Computed values

Crystal	Space group	System	Theory	Remark	Result	measured
tungstia	P-42_1m	-	PET-MAD-S 1.6 (machine-learned potential)	-	lowest zone-center optical phonon frequency (negative if imaginary) -52.11 cm^-1	-
CaTi2GeO6	Fm-3m	external pressure of 3 GPa	optB88-vdW	-	electron effective mass m* 0.56 m0	-
In3GaN2As2	R3m	-	SevenNet-l3i5 (machine-learned potential)	without LO-TO splitting	highest optical phonon frequency at Γ 518 cm^-1	-
vulcanite CuTe	Pmmn	-	DFT (LDA)	-	DOS near EF (about ±0.2 eV) 0.355 states/eV per atom; Fermi-surface average of vF 7.241 10⁵ m/s; arithmetic mean of the Voigt and Reuss shear moduli 14.21 GPa; Young's modulus E in the Hill approximation 36.60 GPa; Poisson's ratio (Voigt–Reuss–Hill average) 0.288	-
CrMoO6	P4/mmm	-	SevenNet-0 (machine-learned potential)	-	bulk elastic modulus 150 GPa	-
Cd3BeS2Se2	Cmm2	-	DFT-PBEsol	-	theoretical density 5.076 g/cc; mean nearest-neighbour distance 2.319 Å; cell parameter a 8.011 Å; unit cell dimension b 8.136 Å; lattice constant c 5.705 Å; average of the 4 shortest interatomic distances from the Be site 2.200 Å	-
Ge3Si3C	Cm	uniaxial [001] strain of -2%	DFT-PBEsol	-	maximum first-shell Si–neighbour separation r_max 2.407 Å	-
Nb2AsP	Imm2	+1.6% biaxial strain in the (001) plane, other dimensions held	vdW-DF-C09	doubtful	DOS near EF (about ±0.2 eV) 0.188 states/eV per atom; Fermi-surface average of vF 3.029 10⁵ m/s	-
Cs2AuSbI6	P4/mmm	-	DFT-r2SCAN	doubtful	DOS near EF (about ±0.2 eV) 0.179 states/eV per atom	-
SnSe	-	sheet	DFT-PBEsol	without LO-TO splitting	highest optical phonon frequency at Γ 197 cm^-1	-
HfTiGe2	Pmma	-	DFT-PBE	-	DOS near EF (about ±0.2 eV) 0.482 states/eV per atom	-
GeZnSi2O6	R3	-	PW91	doubtful: it includes the strain energy of another functional's geometry	E_f -2.03 eV atom⁻¹	-
cubic PbZrO3	Pm-3m	-	GLLB-SC	-	electron effective mass m* 0.34 m0	-
RuCoNiSi6	I4mm	-	SevenNet-0 (machine-learned potential)	without LO-TO splitting	highest optical phonon frequency at Γ 361 cm^-1	-
Cd4SeTe3	Pmm2	-1.5% (100) biaxial strain	DFT-PBEsol	-	computed direct band gap 0.504 eV	-
SbGaP2	P3m1	-	MACE-MPA-0 (machine-learned potential)	-	volume per atom 26.4 Å3/atom	-
SnHfS4	Cmmm	-	DFT-PBE	doubtful: it includes the strain energy of another functional's geometry	E_f -0.83 eV atom⁻¹	-
Ga5N2As3	Imm2	-	DFT (LDA)	-	computed band gap 0.00 eV	-
GeSiO4	P321	+2% (0001) biaxial strain	HSE06@PBE	-	computed direct band gap 5.811 eV	-
GaAl4PAs4	R3m	+2% (0001) biaxial strain	GFN1-xTB (tight binding)	-	strain energy 6.961 meV/atom; average in-plane stress (tensile positive) 2.457 GPa	-
Sn2SSe3	Pm	uniaxial [001] strain of +1.6%	PBE+D3(BJ)	-	maximum first-shell S–neighbour separation r_max 2.633 Å; average transverse strain -0.517 %	-
indium monoarsenide	-	-	GFN1-xTB (tight binding)	-	bulk elastic modulus 52 GPa	bulk modulus 59.2 GPa (4-coordinated)
CuGaSeTe	Cm	-	DFT-PBEsol	-	average of the 6 shortest interatomic distances from the Cu site 2.710 Å	-
Bi2CrIrO6	P4mm	-	r2SCAN+rVV10	-	total magnetic moment per atom 0.30 μB/atom	-